DFT results

Calculations on α-Ga2O3 (R-3c) with Mo at 3.12% of the Ga positions and a dopant density of 1.3 × 10²¹ /cm³ (neutral dopants on a regular lattice, r2SCAN cell of the dopant-free crystal, SOC off) with r2SCAN (remark: not checked against measurements) yield a dopant scattering potential for electrons (rms matrix element times cell volume, between states 0.70 Å⁻¹ apart and 1.31 eV from the band edge) of 43 eV Å³.